monoclinic BST50 in #8, zirconium-for-titanium substitution (Zr_Ti) (site 1 of 2), substitution level 1/6
functional: PBEsol
lattice constant a: 5.631 Å
lattice constant b: 5.627 Å
lattice constant c: 8.002 Å
mean distance from the doped site to its 6 nearest neighbours: 2.070 Å
change in volume per atom: 2.878 %

HfNbN2 in P-6m2
functional: PBE
lattice constant a: 3.053 Å
lattice constant c: 5.561 Å
density: 11.08 g/cm³
mean distance to the nearest neighbour: 2.233 Å
shortest distance between two atoms: 2.221 Å

w-BN in P63mc, under -0.75% of biaxial strain in the (0001) plane
functional: PBEsol
lattice constant a: 2.523 Å
lattice constant c: 4.209 Å
experiment: unstrained BN (wurtzite, P63mc): a = 2.55 Å (300 K)

YScIn2N4 in Pmmm
functional: PBEsol
lattice constant a: 3.284 Å
lattice constant b: 4.705 Å
lattice constant c: 6.585 Å